DFT results

PBEsol gives AgCuI2 [R-3m] a formation energy of -0.18 eV per atom.

PET-OMat-S (machine-learned potential) gives MgY2NiLi [Cmmm] a formation energy of -0.20 eV per atom.